Calculated properties

[r²SCAN+rVV10] MgZnPN3 (Cc): magnetization M = 0.0 μB/atom
[r2SCAN meta-GGA] monoclinic Ag5Hg2In5(SO4)12 (#3), (001) surface (remark: may be polar): surface energy σ = 0.4 J/m^2
[r2SCAN meta-GGA] rhombohedral Lu-Os-Al compound Lu2OsAl3 (#166): V/N = 18 Å3/atom
[r2SCAN meta-GGA] monoclinic Ba2Ir3O8 (barium iridium oxide) (#12), neutral oxygen monovacancy: vacancy-induced change in total magnetic moment = 0.00 μB
[r²SCAN+rVV10] trigonal BiSBr (#164), (0001) surface: IP = 6.5 eV
[the study of adsorption in the RPA (on RPBE's orbitals and r²SCAN's structures)] tetragonal MgZnSe2 (magnesium zinc selenide) (#115), (112) surface, sites: 1: RPA adsorption energy of CO = -0.38 eV
[r²SCAN+rVV10] orthorhombic Na2S·5H2O (#63), (111) surface (remark: may be polar): surface energy σ = 0.5 J/m^2
[r2SCAN meta-GGA] hexagonal Ta-Pt-Sn compound TaPt9Sn2 (#194): bulk modulus = 235 GPa